- AlB<sub>2</sub>N<sub>2</sub>P [Cm], uniaxial strain ε = -1% along [001]: PBE+D3(BJ) lowest ω<sub>opt</sub>(Γ) (< 0 if imaginary) 179.8 cm-1, one-third of the trace of the high-frequency dielectric tensor 5.977, polarization-averaged long-wavelength refractive index 2.445
- Hg<sub>4</sub>MgS<sub>4</sub>Se [R3m]: PET-OMat-S (machine-learned potential) lowest ω<sub>opt</sub>(Γ) (< 0 if imaginary) 20.42 cm-1
- Zn<sub>2</sub>SeTe [P3m1], biaxially strained by -1.5% in the (11-20) plane, cell otherwise fixed: DFT (PBEsol) lowest ω<sub>opt</sub>(Γ) (< 0 if imaginary) 40.02 cm-1
- t-selenium: DFT-LDA (remark: doubtful: it relaxed to a cell whose proportions differ from the given one's by over 8%) lowest ω<sub>opt</sub>(Γ) (< 0 if imaginary) 135.3 cm-1
- tungsten disulfide, two-dimensional crystal, both in-plane lattice constants changed by +3%: PET-OMAD-S (machine-learned potential) lowest ω<sub>opt</sub>(Γ) (< 0 if imaginary) 261.5 cm-1
- MoWN<sub>2</sub> [P6<sub>3</sub>/mmc]: PET-OMat-S (machine-learned potential) lowest ω<sub>opt</sub>(Γ) (< 0 if imaginary) 76.58 cm-1
- CuRhCo6Ta4 [Cm]: PET-OMat-S (machine-learned potential) lowest ω<sub>opt</sub>(Γ) (< 0 if imaginary) -64.52 cm-1
- Sn<sub>2</sub>KCl<sub>5</sub> [I4/mcm]: r2SCAN meta-GGA lowest ω<sub>opt</sub>(Γ) (< 0 if imaginary) -34.70 cm-1, one-third of the trace of the high-frequency dielectric tensor 3.806, polarization-averaged long-wavelength refractive index 1.951, birefringence (n<sub>e</sub> − n<sub>o</sub>) -0.247
- VHfO<sub>4</sub> [Pc]: PET-OMat-S (machine-learned potential) lowest ω<sub>opt</sub>(Γ) (< 0 if imaginary) 121.3 cm-1
- indium nitride: PET-OMAD-S (machine-learned potential) lowest ω<sub>opt</sub>(Γ) (< 0 if imaginary) 79.20 cm-1
- Al<sub>3</sub>BN<sub>2</sub>As<sub>2</sub> [Pmm2]: SevenNet-0 (machine-learned potential) (remark: doubtful: it relaxed to a cell whose proportions differ from the given one's by over 8%) lowest ω<sub>opt</sub>(Γ) (< 0 if imaginary) 71.85 cm-1
- iron selenide, two-dimensional crystal, both in-plane lattice constants changed by +1%: PET-OMAD-S (machine-learned potential) lowest ω<sub>opt</sub>(Γ) (< 0 if imaginary) 139.3 cm-1
- Sn3SeTe2 [P-3m1], at 8 GPa: DFT (PBEsol) lowest ω<sub>opt</sub>(Γ) (< 0 if imaginary) 79.55 cm-1
- TaNbP2 [Cm]: PET-MAD-S 1.6 (machine-learned potential) lowest ω<sub>opt</sub>(Γ) (< 0 if imaginary) 90.33 cm-1
- antifluorite rubidium sulfide [Fm-3m], -2% biaxial strain parallel to (001): DFT (PBE) lowest ω<sub>opt</sub>(Γ) (< 0 if imaginary) 79.41 cm-1, one-third of the trace of the high-frequency dielectric tensor 3.200
- wurtzite copper hydride, +2% biaxial strain parallel to (10-10): DFT (PBEsol) lowest ω<sub>opt</sub>(Γ) (< 0 if imaginary) 86.17 cm-1
- Cd5S3Te2 [R3m]: DFT (PBE) lowest ω<sub>opt</sub>(Γ) (< 0 if imaginary) 21.11 cm-1
- ScInAlN3 [I4mm]: PET-OMAD-S (machine-learned potential) lowest ω<sub>opt</sub>(Γ) (< 0 if imaginary) -108.8 cm-1
- Mo<sub>3</sub>TaN<sub>4</sub> [C2/m]: PET-OMAD-S (machine-learned potential) lowest ω<sub>opt</sub>(Γ) (< 0 if imaginary) 117.2 cm-1
- MgZn2HgSe4 [Pmm2], +1% biaxial strain in the (001) plane: PBE+D3(BJ) lowest ω<sub>opt</sub>(Γ) (< 0 if imaginary) 22.29 cm-1
- half-Heusler yttrium platinum bismuthide, uniaxial strain ε = +0.8% along [001]: DFT (PBEsol) lowest ω<sub>opt</sub>(Γ) (< 0 if imaginary) 114.6 cm-1
- AlB2-type magnesium diboride: PBEsol+D3(BJ) lowest ω<sub>opt</sub>(Γ) (< 0 if imaginary) 361.4 cm-1
- AlGaInAs<sub>3</sub> [P6<sub>3</sub>mc]: PET-OMat-S (machine-learned potential) lowest ω<sub>opt</sub>(Γ) (< 0 if imaginary) 30.75 cm-1
- SmLa [P4/mmm]: SevenNet-0 (machine-learned potential) lowest ω<sub>opt</sub>(Γ) (< 0 if imaginary) 48.80 cm-1
- MoSeTe, two-dimensional crystal, both in-plane lattice constants changed by +2.4%: Stillinger-Weber (force field) lowest ω<sub>opt</sub>(Γ) (< 0 if imaginary) 136.4 cm-1
- AgCu2In [F-43m]: DFT (PBEsol) lowest ω<sub>opt</sub>(Γ) (< 0 if imaginary) 115.9 cm-1
- beta-magnesium chloride [P-3m1], biaxially strained by +1.5% in the (0001) plane, cell otherwise fixed: PBEsol+D3(BJ) lowest ω<sub>opt</sub>(Γ) (< 0 if imaginary) 169.7 cm-1
- CsCl-type AlIr, -3% uniaxial deformation along [111], cell otherwise fixed: MACE-MPA-0 (machine-learned potential) lowest ω<sub>opt</sub>(Γ) (< 0 if imaginary) 268.9 cm-1
- AlPt<sub>2</sub>O<sub>4</sub> [Fd-3m]: r2SCAN meta-GGA lowest ω<sub>opt</sub>(Γ) (< 0 if imaginary) -432.9 cm-1
- InScSe<sub>2</sub>Te, two-dimensional crystal: DFT (PBEsol) lowest ω<sub>opt</sub>(Γ) (< 0 if imaginary) 15.48 cm-1
- AlGa<sub>2</sub>Sc<sub>2</sub>N<sub>5</sub> [R3m]: PET-OMAD-S+D3(BJ) (machine-learned potential) lowest ω<sub>opt</sub>(Γ) (< 0 if imaginary) 110.9 cm-1
- Mg<sub>5</sub>S<sub>3</sub>Se<sub>2</sub> [R3m]: MACE-MPA-0 (machine-learned potential) lowest ω<sub>opt</sub>(Γ) (< 0 if imaginary) 37.26 cm-1